Calculated properties

[Ni(C2H2O2S)(H2O)4] in water, octahedral, triplet, ligand bound by 1 carboxyl O and 1 thiol S; ligand, in any protonation state: thioglycolate; B3LYP-D4/C-PCM with no outer waters; largest harmonic vibrational wave number ν̃ 3831 1/cm
α-cristobalite SiO2 (101) with silanol number αOH = 4.9 nm⁻² (single silanols), C atom (in C12H34N4Zr; bonded to 3 H and C; C-C 1.53 Å; one of 3 alike) of reacted Zr(NEtMe)4 (turned into C12H34N4Zr (with H2 from the slab, on O)), areal coverage of 0.61 per square nanometer; PBEsol ΔSCF on r²SCAN+rVV10 geometries (remark: not checked against measurements; other products may be lower); core-level C 1s binding-energy shift (relative to C bonded to 3 H and C in gaseous Zr(NEtMe)4) 0.98 eV